DFT results

PdAuPb4 (space group I422)
functional: RPBE
remark: doubtful: the cell and its end members may not have kept one structure
energy relative to the composition-weighted average of PdPb2 and AuPb2 in their I4/mcm forms: 2.798 meV per atom